Calculated properties

* Ag3O (space group P-31m), (10-10) surface: r²SCAN electron work function 5.0 eV
* Y₁₀Sn₃Sb₃ (space group P-62m, no. 189), (10-10) slab: r²SCAN electron work function 4.0 eV
* Ce3Sn5 (space group Cmcm), (221) surface: r²SCAN electron work function 3.8 eV
* tetragonal pentatungsten trisilicide, (101) slab: r²SCAN electron work function 4.7 eV
* Ni₄Be₃Si (space group R-3m, no. 166), (11-20) slab, non-spin-polarized: r²SCAN electron work function 5.2 eV
* Sc2IrGa (space group P4/mmm), (102) surface: r²SCAN electron work function 3.8 eV
* ZrOsSi (space group Pnma, no. 62), (001) slab: r²SCAN electron work function 3.1 eV
* LaGdO₂ (space group R-3m, no. 166), (10-14) slab: r²SCAN electron work function 2.6 eV
* Y3Pt4Ge6 (space group P21/m), (102) surface: r²SCAN electron work function 4.5 eV
* Ni₅Cu₂Sb (space group I4/mmm, no. 139), (001) slab, non-spin-polarized: r2SCAN+rVV10 electron work function 4.7 eV
* C40 titanium disilicide (space group P6₂22, no. 180), (11-20) slab: r²SCAN electron work function 3.8 eV; vs experimental value: TiSi2 (Fddd): work function 3.95 eV
* Mn₆FeRh (space group P4/mmm, no. 123), (102) slab: r²SCAN electron work function 3.9 eV
* Lu₃Se₂S₂ (space group C2/m, no. 12), (001) slab: r2SCAN+rVV10 electron work function 3.5 eV
* La2Ni2Ag (space group Cmmm), (151) surface, no spin: r²SCAN electron work function 2.8 eV
* Y12Ni6Pb (space group Im-3), (211) surface: r²SCAN electron work function 3.0 eV
* CrB-type vanadium monoboride, (111) slab: r²SCAN electron work function 4.7 eV
* Ca₂ZnGe₃ (space group P6₃/mmc, no. 194), (10-14) slab: r²SCAN electron work function 3.9 eV
* bismuth iridate (Bi₂Ir₂O₇) (space group Fd-3m, no. 227), (110) slab: r²SCAN electron work function 4.6 eV
* Ni3Tl2S2 (space group R-3m), (0001) surface: r2SCAN+rVV10 electron work function 4.5 eV
* Cr3IrN (space group Pm-3m), (111) surface: r²SCAN electron work function 4.9 eV
* Ta₂NbC₂ (space group C2/c, no. 15), (10-1) slab: r²SCAN electron work function 4.0 eV
* Mn₃Ru (space group Fm-3m, no. 225), (331) slab: r²SCAN electron work function 4.2 eV
* Fe₂Co₄GaSi (space group R-3m, no. 166), (01-18) slab: r²SCAN electron work function 4.7 eV
* WSi (space group P213), (201) surface: r²SCAN electron work function 4.6 eV